Computed values

orthorhombic strontium palladium antimonide (SrPdSb₃) in Pbcm was studied in r2SCAN+rVV10, where its DOS(E_F) equals 0.44 per eV per atom.
Within r2SCAN, hexagonal Ta-Mn-Fe compound Ta₂Mn₃Fe in P6₃/mmc is found to have a DOS(E_F) of 0.72 per eV per atom.
orthorhombic scandium molybdenum carbide (Sc₂MoC₃) in Pbam was studied in r2SCAN, where its DOS(E_F) equals 0.35 per eV per atom.
orthorhombic zirconium silver carbide (Zr₆AgC₄) in Cmcm was studied in r2SCAN, where its DOS(E_F) equals 0.38 per eV per atom.